Calculated properties

AlSO2Cl3 (#2) / r²SCAN+rVV10 / NN S–O separation 1.51 Å / NN Al–O separation 1.78 Å / NN S–Cl separation 2.09 Å / NN Al–Cl separation 2.10 Å
Ti2NbFe (#123) / r2SCAN / total magnetic moment per atom 0.07 Bohr magnetons per atom
Ho3InS6 (Pnnm) / r2SCAN / occupation n_5d per Ho atom 1.8 / occupation n_5s per In atom 0.9 / band center ε_5s − E_VBM of occupied In states -6.34 eV / occupation n_5p per In atom 1.6 / occupation n_3p per S atom 4.7 / band center ε_3p − E_VBM of occupied S states -2.37 eV
BaYb2Si3O10 (#11) / r2SCAN / energy above the hull (EAH) 0.0 meV/atom / cohesive energy Ec 6.33 eV per atom / ρ 5.69 g/cm3 / ΔEf with SOC -3.315 eV per atom
AgAl11O17 (Ama2) / r²SCAN+SOC / valence-band spin splitting 3 meV / spin splitting ΔCB 0.00 meV
Cs2IF7 (#15) / r2SCAN / ΔHf -2.25 eV per atom
La2Mg4NiRh (Amm2) / r2SCAN / mean Bader basin volume V_Bader of La 26.6 Å3 / mean Bader basin volume V_Bader of Mg 12.3 Å3 / mean Bader basin volume V_Bader of Ni 36.9 Å3 / mean Bader basin volume V_Bader of Rh 41.9 Å3
RbEuZnSe3 (#63) / r²SCAN+rVV10 / total magnetic moment per atom 0.00 Bohr magnetons per atom
CsHgHF6 (#8) / r2SCAN / magnitude of CQ(H) 0.125 MHz / highest zero-field quadrupole resonance frequency of the H nuclei 0.095 MHz
TaNi9Ge2 (#123) / r2SCAN / volume-specific absorption cross-section σ_abs/V of a small sphere in H₂O (400–700 nm) 13 μm²/μm³ / volume-specific absorption cross-section σ_abs/V of a small sphere in H₂O (700–1350 nm) 2.5 μm²/μm³
Cs2Cd2AsP (#99) / r²SCAN+rVV10 / principal component of the electric field gradient at the phosphorus site -0.58 ×10²¹ V/m² / asymmetry parameter η of the P EFG tensor 0.00
Li2MnUSe4 (P2/m) / r2SCAN / mean atomic volume 22.0 Å³ per atom
RbBiMn2Cl8 (#2) / r²SCAN+U+rVV10 / NN Mn–Cl separation 2.42 Å / NN Bi–Cl separation 2.70 Å / NN Rb–Cl separation 3.17 Å
RhCu8Zn6 (#148) / r2SCAN / principal component of the electric field gradient at the rhodium site -3.17 ×10²¹ V/m² / asymmetry parameter η of the Rh EFG tensor 0.00 / principal component of the electric field gradient at the zinc site -5.22 ×10²¹ V/m² / asymmetry parameter η of the Zn EFG tensor 0.73 / magnitude of CQ(Zn) 15.4 MHz / highest zero-field quadrupole resonance frequency of the Zn nuclei 4.26 MHz
YPd2Au3 (Imm2) / r2SCAN / ΔHf -0.63 eV per atom
Ba3TeS2 (#164) / HSE06 / calculated electronic band gap 2.29 eV
NaCuThS3 (Cmcm) / r2SCAN / 44 component of the elastic stiffness tensor in Voigt notation 6.4 GPa / 55 component of the elastic stiffness tensor in Voigt notation 30.1 GPa / 66 component of the elastic stiffness tensor in Voigt notation 11.2 GPa
Ta2Fe5SiB2 (P4/mbm) / r2SCAN / NN Fe–B separation 2.05 Å / NN Fe–Si separation 2.40 Å / NN Ta–B separation 2.44 Å
TaSi (#198) / r2SCAN / volume-specific absorption cross-section σ_abs/V of a small sphere in H₂O (400–700 nm) 13 μm²/μm³ / volume-specific absorption cross-section σ_abs/V of a small sphere in H₂O (700–1350 nm) 5.4 μm²/μm³
FrInBi2 (#15) / r²SCAN+rVV10 / principal component of the electric field gradient at the francium site 8.49 ×10²¹ V/m² / asymmetry parameter η of the Fr EFG tensor 0.46 / principal component of the electric field gradient at the indium site 3.31 ×10²¹ V/m² / asymmetry parameter η of the In EFG tensor 0.55 / magnitude of CQ(In) 61.8 MHz / highest zero-field quadrupole resonance frequency of the In nuclei 10.0 MHz
Na3Fe2Cl8 (#12) / r²SCAN+U+rVV10 / principal component of the electric field gradient at the iron site 10.6 ×10²¹ V/m² / asymmetry parameter η of the Fe EFG tensor 0.23
LaGa2 (#141) / r2SCAN / imaginary part of the dielectric constant due to interband transitions at 3 eV 13 / imaginary part of the dielectric constant due to interband transitions at 5 eV 11
Rh4InSb3 (#6) / r2SCAN / occupation n_4d per Rh atom 8.5 / centre of gravity of the occupied Rh 4d states with respect to the Fermi energy -2.60 eV / occupation n_5s per In atom 1.2 / centre of gravity of the occupied In 5s states with respect to the Fermi energy -5.78 eV / occupation n_5p per In atom 2.0 / centre of gravity of the occupied In 5p states with respect to the Fermi energy -3.20 eV
TiIrPtZn (#119) / r2SCAN / average partial charge on titanium by Bader partitioning 1.62 e / average partial charge on iridium by Bader partitioning -1.03 e / average partial charge on platinum by Bader partitioning -1.04 e / average partial charge on zinc by Bader partitioning 0.45 e
CaIrO3 (#167) / r2SCAN / width of the hyperbolic frequency range 0.00 eV / avg. Im ε_inter for λ from 800 to 2500 nm 4.7
K8TiP4 (Fd-3m) / r²SCAN+SOC / valence-band spin splitting 0.00 meV / VB spin-splitting coefficient α 0.00 eV Å / spin splitting ΔCB 0.00 meV / conduction-band spin-splitting coefficient α 0.00 eV Å
BaMgGa2Si (#44) / r2SCAN / average partial charge on barium by Bader partitioning 1.19 e / average partial charge on magnesium by Bader partitioning 1.47 e / average partial charge on gallium by Bader partitioning -0.65 e / average partial charge on silicon by Bader partitioning -1.35 e
CH3EuO7S (P43) / r²SCAN+rVV10 / effective density of states at the valence band edge at 300 K 1.7e+21 cm⁻³ / valence-band separation Ev1 − Ev2 within the VBM spin channel 0.00 eV / ΔE to VB top of opposite spin 0.15 eV
C30H28N2O4S4 (#2) / r²SCAN+rVV10 / occupation n_2p per N atom 3.0 / band center ε_2p − E_VBM of occupied N states -5.25 eV / occupation n_3p per S atom 3.7 / band center ε_3p − E_VBM of occupied S states -4.30 eV
LiMn2SbO6 (#146) / r²SCAN+U / occupation n_2p per O atom 5.1 / band center ε_2p − E_VBM of occupied O states -3.81 eV
ZrNi6Sn (#123), Sn-119 Mossbauer data / r2SCAN / isomer shift (IS) at the Sn site relative to CaSnO3 or SnO2 1.37 mm/s / tin quadrupole splitting Δ -0.03 mm/s / principal component of the electric field gradient at the tin site 0.35 ×10²¹ V/m² / asymmetry parameter η of the Sn EFG tensor 0.00
BaPd2Zn9 (#141) / r2SCAN / real part of the relative permittivity at 633 nm -14 / imaginary part of the dielectric constant at a wavelength of 633 nm 19